Simulation summary

formula & space group & functional & result \\
\hline
CsK4Cl5 & Immm & r2SCAN & ε$_s$ 5.6 \\
Al2 As2 In1 P1 & Cm & HSE06 & average volume per atom 23.8 Å^3/atom \\